DFT results

rev-vdW-DF2 gives the surface reaction cyclo[CH(SiCl₃)CHCHCHCH]* → (C5H5)* + SiCl₃* over the Si-terminated (10-12) plane of NbSi₂ a length of the breaking Si-C bond in the transition state of 2.02 angstrom, a TS imaginary mode frequency with a frozen slab (absolute value) of 72 cm^-1, a Bader charge on the adsorbate in the transition state (net) of -1.06 e and a zero-point energy correction to the forward activation energy of -0.08 eV.
rev-vdW-DF2 gives the reaction cyclo[CH(SiCl)CHCHCHCH]* → (Cp)* + SiCl* on Co/Si-terminated CoSi2(110) a length of the breaking Si-C bond in the transition state of 2.66 angstrom, a TS imaginary mode frequency with a frozen slab (absolute value) of 119 cm^-1, a Bader charge on the adsorbate in the transition state (net) of -0.49 e and a zero-point energy correction to the forward activation energy of -0.05 eV.
rev-vdW-DF2 predicts that the dissociation of adsorbed cyclo[CH(SiCl₂)CHCHCHCH] into adsorbed Cp and SiCl₂ on the Ni-terminated (100) surface of δ-Ni₂Si (lattice parameters b < a < c) has a length of the breaking Si-C bond in the transition state of 3.20 angstrom, a TS imaginary mode frequency with a frozen slab (absolute value) of 65 cm^-1, a Bader charge on the adsorbate in the transition state (net) of -0.19 e and a zero-point energy correction to the forward activation energy of -0.05 eV.
rev-vdW-DF2 predicts that SiCl(CH₃)₂* → SiClCH₃* + CH₃* on Co(0001) has a length of the breaking Si-C bond in the transition state of 2.24 angstrom, a TS imaginary mode frequency with a frozen slab (absolute value) of 190 cm^-1, a Bader charge on the adsorbate in the transition state (net) of -0.05 e and a zero-point energy correction to the forward activation energy of -0.05 eV.
rev-vdW-DF2 gives the reaction cyclo[CH(SiCl)CHCHCHCH]* → (Cp)* + SiCl* on Ni/Si-terminated NiSi(010) (axes b < a < c) a length of the breaking Si-C bond in the transition state of 2.60 angstrom, a TS imaginary mode frequency with a frozen slab (absolute value) of 274 cm^-1, a Bader charge on the adsorbate in the transition state (net) of -1.11 e and a zero-point energy correction to the forward activation energy of -0.05 eV.